wurtzite AlN with B on 16.7% of the cation sites, (0001) film at 0% biaxial strain, one quasi-random Al40B8N48 cell | r²SCAN (remark: not checked against measurements) | longitudinal sound speed along c at open circuit 11.19 km/s
wurtzite GaN containing 25 at.% scandium relative to total cations, (0001) thin film under +3% biaxial strain, one quasirandom Ga$_{36}$Sc$_{12}$N$_{48}$ supercell | LDA (remark: not checked against measurements) | longitudinal sound speed along c at open circuit 6.90 km/s
wurtzite Al0.75Sc0.25N with Ca on 4.17% of the cation sites and Hf on 4.17% of the cation sites, stress-free, one quasi-random Al32Sc12Hf2Ca2N48 cell | PBEsol | longitudinal sound speed along c at open circuit 8.22 km/s
wurtzite-type Al$_{0.67}$Sc$_{0.33}$N containing O at 12.5% of anion sites and charge-balancing cation vacancies at 4.17% of cation sites, zero pressure, one Al$_{30}$Sc$_{16}$N$_{42}$O$_6$ SQS | r2SCAN+rVV10 | longitudinal sound speed along c at open circuit 8.49 km/s
wurtzite AlN containing 41.7 at.% indium relative to total cations, zero pressure, one Al$_{28}$In$_{20}$N$_{48}$ SQS | r²SCAN | longitudinal sound speed along c at open circuit 8.00 km/s
wurtzite GaN with 16.7% Zn and 16.7% Hf on the cation sublattice, zero pressure, one Ga$_{32}$Zn$_8$Hf$_8$N$_{48}$ SQS | r2SCAN+rVV10 (remark: not checked against measurements) | longitudinal sound speed along c at open circuit 6.49 km/s
wurtzite AlN with Mg on 25% of the cation sites and V on 12.5% of the cation sites, stress-free, one quasi-random Al30Mg12V6N48 cell | r2SCAN+rVV10 (remark: the gap is narrow, which makes responses unsure) | longitudinal sound speed along c at open circuit 9.19 km/s
wurtzite Al$_{0.67}$Sc$_{0.33}$N containing 12.5 at.% lanthanum relative to total cations, zero pressure, one Al$_{26}$Sc$_{16}$La$_6$N$_{48}$ SQS | HSE06 | longitudinal sound speed along c at open circuit 7.77 km/s
wurtzite AlN with Ca on 18.8% of the cation sites and compensating vacancies on 6.25% of the N sites, stress-free, one quasi-random Al39Ca9N45 cell | PBEsol | longitudinal sound speed along c at open circuit 8.24 km/s
wurtzite AlN with 4.17% Mg and 2.08% Ta on the cation sublattice, zero pressure, one Al$_{45}$Mg$_2$TaN$_{48}$ SQS | r2SCAN+rVV10 | longitudinal sound speed along c at open circuit 10.52 km/s
wurtzite GaN with 8.33% Mg and 8.33% Ge on the cation sublattice, zero pressure, one Ga$_{40}$Mg$_4$Ge$_4$N$_{48}$ SQS | LDA (remark: not checked against measurements) | longitudinal sound speed along c at open circuit 8.03 km/s
wurtzite AlN with Zn on 8.33% of the cation sites and Zr on 8.33% of the cation sites, (0001) film at +1% biaxial strain, one quasi-random Al40Zn4Zr4N48 cell | LDA (remark: not checked against measurements) | longitudinal sound speed along c at open circuit 9.23 km/s